{"compound": "homogeneous gas-phase protolytic reaction between BCl2F and HF producing BClF2 and HCl", "method": "PBE0-D3(BJ)//ωB97X-D3(BJ)", "reaction enthalpy ΔHr (298 K) [kJ mol⁻¹]": -60.4}
{"compound": "cubic AlN", "space_group": "F-43m", "system": "Sb_Al at the (111) intrinsic stacking fault, 0 charge state, referenced to the corresponding site in the bulk", "method": "PBEsol on rescaled r2SCAN geometries (VASP)", "remark": "not checked against measurements", "site energy at 0.3 Å from the fault center toward the cation face (hexagonal stacking) [eV]": 0.358, "site energy E_site in hexagonal (ABA) stacking at a distance of 2.2 Å from the central plane of the fault in the anion-face direction [eV]": 0.166, "segregation energy E_seg (negative if favorable) in locally cubic stacking, 4.7 Å from the fault center on the anion-face side [eV]": 0.022}
{"compound": "MoO2(acac)2 adsorbed on Mo(321) precovered with 5.4 Al per nm²", "system": "1.67 nm² cell, acac: acetylacetonate", "method": "rev-vdW-DF2", "net Bader charge of the adsorbate [e]": -4.26, "work-function difference between the surface with and without the adsorbate [eV]": -0.96, "highest adsorbate normal-mode frequency (harmonic approximation) [cm^-1]": 3112}
{"compound": "N2 adsorbed on Ru(10-15) precovered with 8.9 NH per nm²", "system": "1.35 nm² cell", "method": "rev-vdW-DF2", "shortest N-Ru distance (adsorbate N, surface Ru) [Å]": 1.97, "nitrogen–nitrogen bond length in the adsorbate [Å]": 1.13}
{"compound": "unpassivated (10-10) face of wurtzite ZnO", "system": "ordered monolayer of the phosphonic acid C12H11O3P (R-PO(OH)2 → RPO3H* + H*, R = biphenyl-4-yl, H* on a surface anion), 2.98 molecules per square nanometre, with 1 in the computational cell", "method": "BEEF-vdW on rev-vdW-DF2 geometries", "remark": "not checked against measurements", "monolayer formation energy per molecule from the uncoated substrate and the vapor (negative values favorable) [eV]": -3.44}
{"compound": "Ir diffusion along the Σ5 (310)[001] symmetric tilt grain boundary in fcc Rh", "method": "DFT-r2SCAN", "remark": "this method missed its lab check", "excess energy of Ir on a substitutional site over the most favorable Ir configuration there [eV]": 0.00, "energy difference between the Ir interstitial or interstitialcy and the most stable state of Ir there [eV]": 1.12}
{"compound": "GaP", "system": "Va_Ga–O_P complex, charge 0, spin 1, about C3v symmetry, nucleus: P with 3 Ga at 2.34 to 2.36 Å, with the most spin, mean of 3 alike", "method": "DFT-HSE06", "Voronoi spin population of the atom [electrons]": 0.464, "l = 0 projected spin population in the atom's PAW sphere [electrons]": 0.028, "spin-up minus spin-down p occupation in the atom's PAW sphere [electrons]": 0.247}
{"compound": "o-HfO2", "space_group": "Pca21", "system": "C_O defect, O sublattice position coordinated by 4 Hf atoms, mean separation 2.18 Å, total spin magnetization 0 μB (charge state +6), 1 μB (charge state +5), metastable state of the +6 defect", "method": "DFT-r2SCAN", "remark": "it has rearranged away from the named sites; one charge is never the lowest (negative U); an unsure charge correction; a lower structure may be missing; such values missed their lab check", "relaxation energy in charge state +6, from the equilibrium geometry of charge state +5 [eV]": 1.91, "S (q = +6, from the q = +5 geometry)": 46, "1D effective phonon energy ħΩ, charge +6, +6/+5 CCD [meV]": 38, "relaxation energy in charge state +5, from the equilibrium geometry of charge state +6 [eV]": 1.93, "S (q = +5, from the q = +6 geometry)": 39, "1D effective phonon energy ħΩ, charge +5, +6/+5 CCD [meV]": 46}